Calculated properties

* a single Mn adatom on Cu(100) under 3% of biaxial compression: DFT-PBEsol (remark: the same calculation in r2SCAN+rVV10 missed its lab check on metal adatoms) adatom adsorption energy E_ads (gas-phase atom as zero, negative if bound) -3.036 eV
* titanium boride (TiB₂) (P6/mmm), point defect Inᵢ: DFT-r2SCAN (remark: not checked against measurements; may not be converged with the cell's size; it pushes an atom of B off its site) heat of solution of In from bulk indium 13.73 eV
* aqueous conversion of [Y(NO3)(OH)(H2O)5]⁺ (distorted dodecahedral, singlet, ligand bound by 2 O) to [Y(NO3)(OH)(H2O)4]⁺ (pentagonal bipyramidal, singlet, ligand bound by 2 O), balanced by liquid water; ligand, in any protonation state: nitrate: ωB97M-V/SMD//B3LYP-D4 with no outer waters (remark: not checked against measurements) standard Gibbs energy change (ΔG°, 25 °C) 3.4 kJ/mol
* Te-doped GaP (F-43m, 6.25% of P sites substituted, 1.5×10²¹ cm⁻³), periodic array of neutral dopants, at the undoped r2SCAN lattice, no spin-orbit coupling: TASK on r2SCAN geometries (remark: the same calculation in HSE06 missed its lab check; the sampled k-points may miss some valleys) conductivity effective mass of the undoped host with an equal electron concentration in jellium 0.395 m_0, Drude plasma frequency of the pristine host with the same electron concentration and a uniform compensating background 2.32 eV
* alpha-quartz SiO₂, (C_O–Kᵢ) defect complex, in its lowest form at each charge: DFT-HSE06 (remark: not checked against measurements) defect relaxation volume in charge state -1 at E_F = E_VBM 25.4 Å3, ΔV_rel (q = -1, E_F = E_C) 8.5 Å3, linear strain dependence of the formation energy under in-plane biaxial tension on (001), defect charge -1, Fermi level pinned at the valence band edge -104 meV/%, strain derivative of the defect formation energy for uniaxial stress along [100] (tensile strain positive), charge state -1, E_F at the VBM, minimum over defect orientations -72 meV/%, maximum strain derivative of the defect formation energy over orientations, uniaxial tension along [100], charge state -1, Fermi level at the VBM -27 meV/%
* Hf in place of one Si atom 5.3 Å below the Si-terminated ZrSi2(021) surface, axes c < a < b: rev-vdW-DF2 (remark: this method missed its lab check on pure metals) Hf-for-Si substitution energy vs. solid hafnium and silicon 2.23 eV
* HfCl₄ + In(CH₃)₃ → Hf(CH₃)Cl₃ + In(CH₃)₂Cl (gas-phase ligand exchange): transition-state theory with Eckart tunneling on r2SCAN-D4//ωB97X-D3(BJ) (remark: not checked against measurements; overstated, as the saddle lies below the reactants) log₁₀ of the second-order rate constant (cm³ molecule⁻¹ s⁻¹) in the infinite-pressure limit at 100 °C -13.1, log₁₀ of the second-order rate constant (cm³ molecule⁻¹ s⁻¹) in the infinite-pressure limit at 200 °C -13.5, log₁₀ of the second-order rate constant (cm³ molecule⁻¹ s⁻¹) in the infinite-pressure limit at 300 °C -13.7, log₁₀ of the second-order rate constant (cm³ molecule⁻¹ s⁻¹) in the infinite-pressure limit at 400 °C -13.8
* gas-phase protolysis WH2Cp2 + HN(CH3)2 → WH(N(CH3)2)Cp2 + H2: ωB97M-V//ωB97X-D3(BJ) (remark: this method missed its lab check on transition metals' reaction enthalpies) 298 K reaction enthalpy 39.6 kJ/mol, reaction Gibbs energy Δ_rG at 100 °C and 1 bar 58.4 kJ/mol, reaction Gibbs energy Δ_rG at 200 °C and 1 bar 63.1 kJ/mol, reaction Gibbs energy Δ_rG at 300 °C and 1 bar 67.4 kJ/mol, reaction Gibbs energy Δ_rG at 400 °C and 1 bar 71.4 kJ/mol
* polar orthorhombic (Pca21) ZrO₂ with Ba on 6.25% of the cation sites and compensating vacancies on 3.12% of the O sites, clamped to the polar phase's (001) plane at 0% biaxial strain, in its own lowest orientation, one quasi-random Zr30Ba2O62 cell: r2SCAN+rVV10 volume per cation site 34.55 Å3, in-plane film stress, averaged over the two in-plane directions (tensile > 0) 0.0 GPa
* Se at the coincidence interface of Cu(111) with N-terminated TiN(111), substituting on the most compressed Cu site, one solute atom per 0.66 nm², matched at 4:3 surface cells, rotated by 30°, TiN strained by -2.4% and -2.4%: DFT-r2SCAN (remark: not checked against measurements; an idealized interface, with no sites tried inside the TiN) energy of the segregated solute minus that of the solute on a substitutional site in bulk Cu 0.21 eV
* aluminum nitride (AlN) (P6₃mc), ordered alloy with Y on 1 of 4 Al sites, wurtzite structure, neutral Al3YN4 cell of symmetry P3m1, Y fills whole (0001) planes, in tension along [0001], other stresses relaxed: DFT-PBEsol (remark: the cell distorts with no load, and only one orientation of that was followed; a plane has slipped, so the cell is no longer wurtzite) true tensile stress σ at ε = 1% 3.31 GPa, true tensile stress σ at ε = 2.5% 8.24 GPa, true tensile stress σ at ε = 5% 16.1 GPa, true tensile stress σ at ε = 7.5% 23.1 GPa, true tensile stress σ at ε = 10% 28.7 GPa, true tensile stress σ at ε = 12.5% 32.3 GPa
* single Zr adatom on the Al(111) surface: DFT-PBEsol (remark: the same calculation in r2SCAN+rVV10 missed its lab check on metal adatoms) adatom adsorption energy E_ads (gas-phase atom as zero, negative if bound) -4.856 eV
* reaction Zr(N(CH3)2)3(Cp)* → Zr(N(CH3)2)3* + (Cp)* on Al-terminated D023-ZrAl3(110): harmonic transition-state theory on optB88-vdW//rev-vdW-DF2 (remark: the same calculation in rev-vdW-DF2 missed its lab check on barriers; only an estimate, as no saddle converged) log10 k_f(200 °C) in s⁻¹ 1.6, log10 k_f(300 °C) in s⁻¹ 3.8, log10 k_f(400 °C) in s⁻¹ 5.4, log₁₀(k_−1/s⁻¹), reverse step, per site with θ = 1 for each reacting adsorbate, T = 300 °C -3.4, log10 of the reactive sticking coefficient at 300 °C -3.1
* CH adsorbed on Ir(211) with an O precoverage of 5.5 nm⁻², 1.09 nm² cell: RPBE//rev-vdW-DF2 (remark: the same calculation in rev-vdW-DF2 missed its lab check on clean surfaces) formation energy ΔE_f with respect to gaseous CH₄ and H₂ 0.79 eV, change in adsorption energy relative to the clean surface (positive = weaker binding) -0.02 eV
* amorphous indium-gallium oxide (2:1 In:Ga), O atom (neighbours Ga at 1.80 Å (which has 4 O), In at 2.07 Å (5 O), In at 2.32 Å (5 O)), defect-free, quenched sample 3, 1 eV broadening, energy scale calibrated to ZnO's measured peak: LAK with a full core hole on r2SCAN geometries (remark: such values missed their lab check; a learned potential made the glass) oxygen K-edge XAS onset (0.25 Mb cross-section threshold) 531.49 eV, centre of gravity of the oxygen K-edge X-ray absorption spectrum over 528–548 eV 538.66 eV, energy of the 1st of 4 peaks in the oxygen K-edge X-ray absorption spectrum 533.3 eV, energy position of oxygen K-edge XANES peak 2 of 4 537.4 eV, O K-edge XANES peak position (peak 3 of 4) 539.6 eV, oxygen K-edge absorption peak energy (4th of 4 peaks) 545.8 eV
* monoclinic ZrO₂ (P2₁/c), (Cl_O–Ta_Zr) defect complex, charge 0, spin 1, on the O site with 3 Zr at a mean 2.09 Å, about C1 symmetry, nucleus: Zr with 7 O at 2.05 to 2.28 Å, 3.19 Å from the atom with the most spin: r2SCAN on HSE06 geometries (remark: hardly checked against measurements for such a metal; the isotropic part is numerically unsure by about 3 MHz; the isotropic part lacks core polarization; in a test radical the isotropic part was over 25% off the all-electron value) a_iso(⁹¹Zr) 4.45 MHz